Calculated properties

Sc2RhPdGa4 (space group Amm2)
functional: r²SCAN
Ga 4s orbital occupancy per atom: 1.1
mean energy of the filled gallium 4s states measured from the Fermi level: -6.87 eV
Ga 4p orbital occupancy per atom: 2.3
mean energy of the filled gallium 4p states measured from the Fermi level: -3.14 eV

Sc6NiTe2 (space group P-62m)
functional: r²SCAN
Te 5p orbital occupancy per atom: 4.6
mean energy of the filled tellurium 5p states measured from the Fermi level: -4.61 eV

Na3TiCl6 (space group P21/c)
functional: r2SCAN+U
Ti 3d orbital occupancy per atom: 2.4
mean energy of the filled titanium 3d states measured from the valence band edge: -2.52 eV
Cl 3p orbital occupancy per atom: 5.6
mean energy of the filled chlorine 3p states measured from the valence band edge: -2.91 eV

Y4ScS4 (space group I4/m)
functional: r²SCAN
Y 4d orbital occupancy per atom: 2.2
Sc 3d orbital occupancy per atom: 1.9
mean energy of the filled scandium 3d states measured from the Fermi level: -2.17 eV
S 3p orbital occupancy per atom: 4.6
mean energy of the filled sulfur 3p states measured from the Fermi level: -5.44 eV